gaseous ZnEtBr, name: bromo(ethyl)zinc; binary-encounter-Bethe (BEB) theory on G0W0 levels//ωB97X-D3(BJ) (remark: not checked against measurements); total electron-impact ionization cross section at 12 eV: 0.680 Å²; total electron-impact ionization cross section at 15 eV: 2.39 Å²; total electron-impact ionization cross section at 20 eV: 5.39 Å²; total electron-impact ionization cross section at 30 eV: 9.50 Å²; total electron-impact ionization cross section at 50 eV: 12.7 Å²; total electron-impact ionization cross section at 70 eV: 13.3 Å²
gaseous AsCl2(OiPr), name: dichloro(isopropoxy)arsine; binary-encounter-Bethe (BEB) theory on Hartree-Fock orbitals with an ωB97M-V threshold (remark: not checked against measurements); total electron-impact ionization cross section at 12 eV: 0.202 Å²; total electron-impact ionization cross section at 15 eV: 1.63 Å²; total electron-impact ionization cross section at 20 eV: 5.71 Å²; total electron-impact ionization cross section at 30 eV: 11.7 Å²; total electron-impact ionization cross section at 50 eV: 16.9 Å²; total electron-impact ionization cross section at 70 eV: 18.1 Å²
gaseous RhH2F, name: fluorodihydridorhodium; binary-encounter-Bethe (BEB) theory on G0W0 levels//ωB97X-D3(BJ) (remark: not checked against measurements; a species has a lower, rearranged form); total electron-impact ionization cross section at 12 eV: 0.351 Å²; total electron-impact ionization cross section at 15 eV: 1.27 Å²; total electron-impact ionization cross section at 20 eV: 3.17 Å²; total electron-impact ionization cross section at 30 eV: 5.61 Å²; total electron-impact ionization cross section at 50 eV: 7.65 Å²; total electron-impact ionization cross section at 70 eV: 8.26 Å²
gaseous PFCl2, name: dichlorofluorophosphine; binary-encounter-Bethe (BEB) theory on G0W0 levels//ωB97X-D3(BJ) (remark: not checked against measurements); total electron-impact ionization cross section at 12 eV: 0.124 Å²; total electron-impact ionization cross section at 15 eV: 1.18 Å²; total electron-impact ionization cross section at 20 eV: 3.48 Å²; total electron-impact ionization cross section at 30 eV: 6.91 Å²; total electron-impact ionization cross section at 50 eV: 9.85 Å²; total electron-impact ionization cross section at 70 eV: 10.5 Å²
gaseous GeF3I, name: trifluoroiodogermane; binary-encounter-Bethe (BEB) theory on G0W0 levels//ωB97X-D3(BJ) (remark: not checked against measurements); total electron-impact ionization cross section at 12 eV: 0.173 Å²; total electron-impact ionization cross section at 15 eV: 1.08 Å²; total electron-impact ionization cross section at 20 eV: 3.12 Å²; total electron-impact ionization cross section at 30 eV: 6.46 Å²; total electron-impact ionization cross section at 50 eV: 9.38 Å²; total electron-impact ionization cross section at 70 eV: 10.2 Å²
gaseous IrO2F, name: fluorodioxoiridium; binary-encounter-Bethe (BEB) theory on Hartree-Fock orbitals with an ωB97M-V threshold (remark: not checked against measurements; its ionization threshold is unsure); total electron-impact ionization cross section at 12 eV: 0.0520 Å²; total electron-impact ionization cross section at 15 eV: 0.311 Å²; total electron-impact ionization cross section at 20 eV: 1.31 Å²
gaseous AsOCl, name: chlorooxoarsenic; binary-encounter-Bethe (BEB) theory on G0W0 levels//ωB97X-D3(BJ) (remark: not checked against measurements); total electron-impact ionization cross section at 12 eV: 0.0898 Å²; total electron-impact ionization cross section at 15 eV: 1.07 Å²; total electron-impact ionization cross section at 20 eV: 3.01 Å²; total electron-impact ionization cross section at 30 eV: 5.69 Å²; total electron-impact ionization cross section at 50 eV: 7.90 Å²; total electron-impact ionization cross section at 70 eV: 8.36 Å²
gaseous acac, name: the neutral radical of the acetylacetonato ligand; binary-encounter-Bethe (BEB) theory on G0W0 levels//ωB97X-D3(BJ) (remark: not checked against measurements); total electron-impact ionization cross section at 12 eV: 0.337 Å²; total electron-impact ionization cross section at 15 eV: 1.24 Å²; total electron-impact ionization cross section at 20 eV: 4.19 Å²; total electron-impact ionization cross section at 30 eV: 9.01 Å²; total electron-impact ionization cross section at 50 eV: 13.5 Å²; total electron-impact ionization cross section at 70 eV: 14.7 Å²